When a film of PdGe on GaAs(110) is calculated with r2SCAN with HSE06 band edges (remark: this method failed a lab check: a barrier's change between two contacts on one III–V crystal; this method failed a lab check: a barrier's change between two nitrides or other such compounds on Si or Ge), the barrier height ΦBn is 0.71 eV and the barrier height ΦBp is 0.51 eV.
When cubic MgPd(110) deposited on rhombohedral KPrO2(10-14) is calculated with r2SCAN+rVV10 with HSE06 band edges (remark: this method failed a lab check: a barrier's change between two metals on one substrate; 4f levels left out), the barrier height ΦBn is 2.13 eV and the barrier height ΦBp is 2.89 eV.
We ran r2SCAN+rVV10 with HSE06 band edges on cubic CoAl(100) deposited on rhombohedral La4Ti3O12(0001) (remark: this method failed a lab check: a barrier's change between two metals on one substrate) and found that its barrier height ΦBn is 0.63 eV and its barrier height ΦBp is 3.86 eV.
We ran r2SCAN on Bi_Si substitutional defect at the C54 TiSi2(010)/Si(001) interface (sheet concentration of 1.35×10¹⁴ atoms/cm²) (remark: an idealized interface; this method failed its lab check) and found that its n-type Schottky barrier ΦBn is 0.18 eV and its ΦBp is 0.60 eV.
We ran r2SCAN with HSE06 band edges on a film of FeGe on Ge(110) and found that its barrier height ΦBn is 0.53 eV and its barrier height ΦBp is 0.13 eV.
When cubic TaC(100) deposited on rhombohedral B6P(10-11) is calculated with r2SCAN+rVV10 with HSE06 band edges (remark: this method failed a lab check: a barrier's change between two metals on one substrate), the barrier height ΦBn is 1.49 eV and the barrier height ΦBp is 1.71 eV.
We ran r2SCAN+rVV10 with HSE06 band edges on W(110)/CaF2(111) and found that its barrier height ΦBn is 3.55 eV.
When the interface between a-Pr0.9Hf0.1O1.55 and InGaAs2 is calculated with r2SCAN with hybrid band edges (remark: a learned potential made the glass; this method failed its lab check; 4f levels left out), the electron injection barrier is 2.492 eV and the hole injection barrier is 1.83 eV.
When Mo(110)/CaO(110) is calculated with r2SCAN+rVV10 with HSE06 band edges, the barrier height ΦBn is 1.63 eV.
We ran r2SCAN with HSE06 band edges on a film of Sc3RuC4 on AlGaN2(0001) (remark: this method failed its lab check) and found that its barrier height ΦBn is 0.17 eV and its barrier height ΦBp is 4.01 eV.
We ran r2SCAN with HSE06 band edges on a film of Ni3Sb on Si(001) (remark: this method failed its lab check) and found that its barrier height ΦBn is 0.53 eV and its barrier height ΦBp is 0.59 eV.
When a film of CuS2 on InGaP2(001) is calculated with r2SCAN with HSE06 band edges (remark: this method failed its lab check), the barrier height ΦBn is 0.28 eV and the barrier height ΦBp is 1.45 eV.